reaction IrCp(CO)2(g) + 9/4 H2(g) → Ir(s) + 3/4 CpH(g) + 2 CO(g) + 5/4 CH4(g) by r²SCAN+rVV10//rev-vdW-DF2 (remark: this method missed its lab check, putting depositions too far uphill) → reaction energy (electronic) -0.41 eV, reaction Gibbs energy at 200 °C with all gaseous species at partial pressures of 1 bar -0.87 eV, reaction Gibbs energy at 300 °C with all gaseous species at partial pressures of 1 bar -1.02 eV, reaction Gibbs energy at 400 °C with all gaseous species at partial pressures of 1 bar -1.15 eV
reaction Rh(CH2CHCHCH2)Cp(g) + 18 N2O(g) → Rh(s) + 9 CO2(g) + 11/2 H2(g) + 18 N2(g) by r²SCAN+rVV10//rev-vdW-DF2 (remark: this method missed its lab check, putting depositions too far uphill) → reaction energy (electronic) -43.35 eV, reaction Gibbs energy at 200 °C with all gaseous species at partial pressures of 1 bar -54.02 eV, reaction Gibbs energy at 300 °C with all gaseous species at partial pressures of 1 bar -55.89 eV, reaction Gibbs energy at 400 °C with all gaseous species at partial pressures of 1 bar -57.81 eV
reaction SiH3N(CH3)2(g) → 1/4 Si3N4(s) + 1/4 SiC(s) + H2(g) + 7/4 CH4(g) by RPBE//rev-vdW-DF2 (remark: not checked against measurements) → reaction energy (electronic) -2.63 eV, reaction Gibbs energy at 200 °C with all gaseous species at partial pressures of 1 bar -3.50 eV, reaction Gibbs energy at 300 °C with all gaseous species at partial pressures of 1 bar -3.66 eV, reaction Gibbs energy at 400 °C with all gaseous species at partial pressures of 1 bar -3.82 eV
reaction Ti(N(CH3)2)4(g) + 2 SiH3N(CH3)2(g) → TiSi2(s) + 6 CH3NCH2(g) + 6 H2(g) by r²SCAN+rVV10//rev-vdW-DF2 (remark: this method missed its lab check, putting depositions too far uphill) → reaction energy (electronic) 8.52 eV, reaction Gibbs energy at 200 °C with all gaseous species at partial pressures of 1 bar 1.73 eV, reaction Gibbs energy at 300 °C with all gaseous species at partial pressures of 1 bar 0.56 eV, reaction Gibbs energy at 400 °C with all gaseous species at partial pressures of 1 bar -0.63 eV
reaction 2 AlH3(N(CH3)3)(g) + 2 MoOCl4(g) → Mo(s) + MoO2Cl2(g) + 2 AlCl3(g) + 2 N(CH3)3(g) + 3 H2(g) by RPBE//rev-vdW-DF2 (remark: this method missed its lab check, putting depositions too far uphill) → reaction energy (electronic) -5.57 eV, reaction Gibbs energy at 200 °C with all gaseous species at partial pressures of 1 bar -8.24 eV, reaction Gibbs energy at 300 °C with all gaseous species at partial pressures of 1 bar -8.76 eV, reaction Gibbs energy at 400 °C with all gaseous species at partial pressures of 1 bar -9.28 eV
reaction Ru(cod)(CO)3(g) + 19 H2O(g) → Ru(s) + 11 CO2(g) + 25 H2(g), cod: 1,5-cyclooctadiene by optB88-vdW//rev-vdW-DF2 (remark: this method missed its lab check, putting depositions too far uphill) → reaction energy (electronic) 7.05 eV, reaction Gibbs energy at 200 °C with all gaseous species at partial pressures of 1 bar -5.66 eV, reaction Gibbs energy at 300 °C with all gaseous species at partial pressures of 1 bar -7.39 eV, reaction Gibbs energy at 400 °C with all gaseous species at partial pressures of 1 bar -9.17 eV
reaction Ni(CH2CHCH2)Cp(g) + 15/4 Al(CH3)3(g) → NiAl(s) + 11/4 Al(CH3)2Cp(g) + 27/4 H2(g) by optB88-vdW//rev-vdW-DF2 (remark: this method missed its lab check, putting depositions too far uphill) → reaction energy (electronic) 0.88 eV, reaction Gibbs energy at 200 °C with all gaseous species at partial pressures of 1 bar -1.98 eV, reaction Gibbs energy at 300 °C with all gaseous species at partial pressures of 1 bar -2.37 eV, reaction Gibbs energy at 400 °C with all gaseous species at partial pressures of 1 bar -2.78 eV
reaction 5 Al(C2H5)3(g) + TaF5(g) → Ta(s) + 5 Al(C2H5)2F(g) + 5/2 C2H4(g) + 5/2 C2H6(g) by r²SCAN+rVV10//rev-vdW-DF2 (remark: this method missed its lab check, putting depositions too far uphill) → reaction energy (electronic) -1.13 eV, reaction Gibbs energy at 200 °C with all gaseous species at partial pressures of 1 bar -3.93 eV, reaction Gibbs energy at 300 °C with all gaseous species at partial pressures of 1 bar -4.50 eV, reaction Gibbs energy at 400 °C with all gaseous species at partial pressures of 1 bar -5.04 eV